Simulation summary

r²SCAN predicts that La4PtAu (P21/m) has a calculated band gap in the presence of spin-orbit coupling of 0.00 eV.
r²SCAN gives Ga2Rh4Y (Pnma, #62) an average net Bader charge per Y atom of 1.75 e, an average net Bader charge per Rh atom of -0.66 e and an average net Bader charge per Ga atom of 0.44 e.